First-principles data

formula & symmetry & case & functional & result \\
\hline
Hf$_{3}$Zr & P$\bar{6}$m2, No. 187 & - & PET-OMat-S (machine-learned potential) & min. optical phonon freq. at Γ (imag. as negative) 54.63 cm-1 \\
CrIr$_{5}$ & Cmmm, No. 65 & - & r²SCAN & min. optical phonon freq. at Γ (imag. as negative) 114.1 cm-1 \\
Li3LaAs2 & P-3m1 & - & HSE06 & min. optical phonon freq. at Γ (imag. as negative) 107.1 cm-1 \\
MgPd$_{5}$ & Cmmm, No. 65 & at 3 GPa & r²SCAN & min. optical phonon freq. at Γ (imag. as negative) 120.5 cm-1 \\
Ag$_{3}$ZrF$_{7}$ & Cm, No. 8 & - & PBEsol & min. optical phonon freq. at Γ (imag. as negative) 32.98 cm-1; one-third of the trace of the high-frequency dielectric tensor 3.284; direction-averaged n(0) 1.812 \\
Ba$_{2}$MgS$_{3}$ & P$\bar{3}$m1, No. 164 & on the lattice of Sr2MgS3 & r²SCAN & min. optical phonon freq. at Γ (imag. as negative) 83.59 cm-1 \\
Zr$_{2}$CSn & R$\bar{3}$m, No. 166 & - & vdW-DF2 & min. optical phonon freq. at Γ (imag. as negative) 73.71 cm-1 \\
Zn$_{3}$Cd$_{2}$HgTe$_{6}$ & P3m1, No. 156 & - & HSE06 & min. optical phonon freq. at Γ (imag. as negative) 19.69 cm-1 \\